Computed values

## dissociation of adsorbed CH<sub>3</sub>OH into adsorbed CH<sub>3</sub> and OH on the Si-terminated C54 TiSi<sub>2</sub>(111) surface
RPBE//rev-vdW-DF2 results
remark: not checked against measurements
reaction energy (each species adsorbed separately): -1.16 eV

## substrate-free ZrO<sub>2</sub> film with a thickness of 12 cation layers, cut parallel to the (011) plane of the polar Pca21 crystal, polar c axis, OH⁻ groups added to the positive face and H⁺ ions to the negative face, 1 of each per 38 Å² surface cell
LDA on r²SCAN+rVV10 geometries results
remark: not checked against measurements; sensitive to the arrangement of H
vacuum level at the polarization's positive face minus that at its negative face: 1.04 eV

## alpha-quartz SiO<sub>2</sub>, Fe incorporated on the Si sublattice
DFT-r2SCAN results
Bader charge of the Fe atom (defect charge +1): 1.98 e
Bader charge of the Fe atom (defect charge 0): 1.94 e
Bader charge of the Fe atom (defect charge -1): 1.87 e
Bader charge of the Fe atom (defect charge -2): 1.42 e

## Zr<sub>5</sub>Ni<sub>4</sub>Al in #83, r2SCAN lattice parameters and atomic positions
LAK + Boltzmann transport with a constant mean free path results
remark: not checked against measurements
transverse orbital magnetoresistance Δρ/ρ (averaged over three axes, with field times mean free path at 100 T nm): 1.2 %
transverse orbital magnetoresistance Δρ/ρ (averaged over three axes, with field times mean free path at 1000 T nm): 39 %
longitudinal orbital magnetoresistance Δρ/ρ (averaged over three axes, with field times mean free path at 100 T nm): 0.58 %
longitudinal orbital magnetoresistance Δρ/ρ (averaged over three axes, with field times mean free path at 1000 T nm): 14 %

## (0001)-oriented wurtzite Al<sub>0.67</sub>Sc<sub>0.33</sub>N between short-circuited titanium-terminated TiN(111) electrodes, 8 cation planes thick, ordered alloy with zigzag chains of the rarer cation, at -2% biaxial strain, rock-salt TiN strained to fit the film, abrupt single-domain model, at the interface that the polarization points away from
r²SCAN+rVV10 results
remark: not checked against measurements; the electrode is strained by up to 7.5%
distance from the film's outermost cations to the electrode's first plane: 2.50 Å
buckling of the electrode's first plane: 0.07 Å
Bader charge of the nearer half of the electrode: 6.36 e/nm²
mean Bader charge of the film's outermost N: -2.18 e
greatest height of the film's N beyond its outermost cations: 0.88 Å

## RuAl in #221, Rh incorporated on the Al sublattice
PBEsol + defect scattering theory results
remark: not checked against measurements
residual resistivity in the dilute limit: 7.17 μΩ cm per at.%

## amorphous MoO<sub>3</sub>, OH coverage 4.1 nm⁻² (native MoOx model), reaction Ru(chd)(CO)3 → Ru(chd)(CO)2* + CO (Ru(chd)(CO)3 = tricarbonyl(1,3-cyclohexadiene)ruthenium), 10 Pa gas pressure, 1.46 nm² cell
transition-state theory on rev-vdW-DF2//r²SCAN+rVV10 results
remark: this method missed its lab check on sticking probabilities; from a constrained structure, not a true saddle; one patch of a glass that a learned potential made; with estimated vibrations
log10 of the reaction probability per collision (250 °C): -7.9

## Nb2SnC MAX phase in P63/mmc, (10-10) top surface, current in that plane and perpendicular to [-12-10], single crystal with fully diffuse surfaces
r²SCAN + a Boltzmann size-effect model results
remark: not checked against measurements; its bulk resistivity comes from a calculation that missed its lab check
square-wire resistivity at 295 K (5 nm wide): 70.6 μΩ cm
square-wire resistivity at 295 K (10 nm wide): 49.9 μΩ cm
square-wire resistivity at 295 K (20 nm wide): 39.7 μΩ cm

## AlH3(N(CH3)3) adsorbed on Al/Ni-terminated NiAl(110) precovered with 2.4 acac per nm², 1.64 nm² cell, acac: acetylacetonate
rev-vdW-DF2 results
longest Al-H bond length within the adsorbate: 1.81 Å

## HCl on the clean diamond(100)-(2×1) surface with symmetric dimers, associative (non-dissociative) adsorption at 0.99 nm⁻²
r²SCAN+rVV10 results
remark: a lower magnetic state wasn't used; at best metastable, as a reacted form is lower in r2SCAN+rVV10
deformation energy of the surface: 0.01 eV
deformation energy of the adsorbate: 0.02 eV
interaction energy of the deformed adsorbate and surface: -0.27 eV
nonlocal dispersion term of the adsorption energy: -0.14 eV
zero-point energy change on adsorption: 0.02 eV
highest harmonic wavenumber of the adsorbate: 2432 cm-1

## InGaZnO4 (R3m) with Ta on 11.1% of the Ga sites (1.4×10²¹ cm⁻³), crystal with Ga and Zn in separate layers, periodic array of neutral dopants, at the undoped r2SCAN lattice, no spin-orbit coupling
HSE06 on r²SCAN geometries results
remark: not checked against measurements
number of free electrons per dopant: 2
theoretical band gap of the undoped host: 2.995 eV

## the gas-phase reaction TiF3 → TiF2 + F
r²SCAN-D4//PBE0-D3(BJ) results
reaction enthalpy at 298 K: 624.4 kJ/mol

## 4H-SiC in #186, C monovacancy adjacent to B incorporated on the C sublattice, minimum-energy configuration at every charge state
DFT-HSE06 results
remark: not checked against measurements
change in formation energy at a hydrostatic volume change of -1.5% (charge -1, Fermi level at the valence band top): 50 meV
change in formation energy at a hydrostatic volume change of +1.5% (charge -1, Fermi level at the valence band top): -60 meV
change in formation energy at -2% biaxial strain in the (001) plane (charge -1, Fermi level at the valence band top): -101 meV
change in formation energy at +2% biaxial strain in the (001) plane (charge -1, Fermi level at the valence band top): -256 meV
change in formation energy at -1% strain under uniaxial stress along [100] in the most favourable orientation (charge -1, Fermi level at the valence band top): -205 meV
change in formation energy at +1% strain under uniaxial stress along [100] in the most favourable orientation (charge -1, Fermi level at the valence band top): -140 meV

## bare AlN(10-10), band of the symmetric N-C stretch of CH3 bonded to N (mixed with the rock of CH3 bonded to N; one mode per cell) at the reacting site after the step SiMe3(NMe2) → SiMe3* + NMe2*, cell covering 0.9 square nanometres
r²SCAN+rVV10 results
remark: the product may have lower forms
mean length of the stretching bonds: 1.446 Å
Cartesian force constant between the bond's two atoms (along the bond): 20.6 eV/Å²
share of the named motion in the band: 48 %

## removal of one bromine atom from an isolated CoClBr<sub>2</sub> molecule to leave CoClBr
CCSD(T)//ωB97X-D3(BJ) results
remark: not checked against measurements; some of this molecule's thresholds have a large triples correction
bond dissociation energy at 0 K: 1.32 eV

## bare molybdenum(110), MoO2Cl2 adsorbed on a full inhibitor layer of 1,2,4-triazole (bound by triazole → C2H3N3*; 2.6 per nm²), cell footprint 1.54 nm²
r²SCAN+rVV10 results
shortest distance from the molecule's O to the surface's Mo: 2.05 Å
shortest distance from the molecule's Mo to an inhibitor's N: 2.09 Å
height of the precursor's Mo above the undisturbed layer's top heavy atom: 0.6 Å
net Bader charge of the adsorbed molecule: -0.89 e